First-principles data

Calculations on HfZrSe2Te2 in Cm (+1.5% biaxial strain in the (100) plane) with r²SCAN+D3(BJ) (remark: without LO-TO splitting) yield a top zone-centre optical mode of 221 cm⁻¹.
Calculations on Zn2MgSSe2 in #36 with SCAN yield a calculated smallest direct gap of 2.564 eV.